First-principles data

| compound | space group | theory | result |
|---|---|---|---|
| NbCuGa intermetallic | Amm2 | r²SCAN | reflectivity (450 nm) 46 %; reflectivity (550 nm) 55 %; reflectivity (633 nm) 58 %; reflectivity (650 nm) 59 % |
| RbHCl2 | R-3m | r2SCAN+rVV10 | electron band mass 0.53 m_0 |
| thallium magnesium tin oxide (Tl2MgSnO6) | R3 | r²SCAN | mean atomic volume 12.5 Å³/atom |
| Pd4Zn2GaSn intermetallic | P4/mmm | r²SCAN | first-neighbor distance r(Pd–Ga) 2.64 angstrom; first-neighbor distance r(Pd–Zn) 2.64 angstrom; first-neighbor distance r(Pd–Sn) 2.76 angstrom |
| La8P3NTe4 | R-3m | r2SCAN+rVV10 | average net Bader charge per La atom 1.59 e; average net Bader charge per P atom -1.87 e; average net Bader charge per N atom -1.88 e; average net Bader charge per Te atom -1.31 e |
| cesium rhenium bromide (CsReBr6) | C2/c | r2SCAN+rVV10 | mean atomic volume 31.0 Å³/atom |
| MoSb2O6 | P-1 | r²SCAN | number of electrons in occupied 2p states per O atom 4.9; band center ε_2p − E_VBM of occupied O states -3.25 eV |
| KIr2GeP | I4mm | r²SCAN | theoretical Eg (with SOC) 0.00 eV |